Formula & Case & Method & Remark & Final-state contribution to the Al 2p3/2 core-level shift relative to the substrate peak [eV] \\
\hline
AlN(0001) with 0.75 F per top-layer Al atom & surface Al atom (bonded to 3 N, and to N of the adsorbate; 1.7 Å below the adsorbate-free surface's top heavy atom) beside intact adsorbed pyridine, θ = 1.00 nm⁻² & r²SCAN ΔSCF on r²SCAN+rVV10 geometries & its lab check passed, but had no case like this; the slab has an unscreened polarization field; a bond of the surface opens & 0.12 \\